Task: estimate the GGA-PBE result for orthorhombic RhNi2Au2B2 (space group Pbam).
Answer: largest local spin magnetic moment μ_spin 0.000 μB

Q: What does GGA-PBEsol give for tetragonal Ba2ZrSnO6 (space group P4/mmm)?
A: The conduction-band effective mass is 0.31 m_0.